Computed values

Calculations on Au$_{\mathrm{Al}}$ in yttrium aluminum nitride YAl$_3$N$_4$ (space group Cm) (an ordered alloy, on the 2a site with 4 N neighbours at a mean 1.96 Å) with HSE yield a distance from the Au atom to its nearest neighbour, N (charge +4) of 2.05 Å, a displacement of the Au atom from the lattice site (charge +4) of 0.67 Å, a distance from the Au atom to its nearest neighbour, N (charge +3) of 2.08 Å, a displacement of the Au atom from the lattice site (charge +3) of 0.65 Å, a distance from the Au atom to its nearest neighbour, N (charge -1) of 2.11 Å and a displacement of the Au atom from the lattice site (charge -1) of 0.63 Å.